Computed values

Sr3As2 [I-42d]
functional: r²SCAN+rVV10 shifted to the HSE06 gap
refractive index extrapolated to infinite wavelength: 2.97
optical permittivity ε_opt: 8.84
optical constant n at 589 nm: 3.10
long-wavelength Δn: 0.064
birefringence Δn at 589 nm: 0.084
threshold energy for direct absorption of 1 per micrometer: 0.54 eV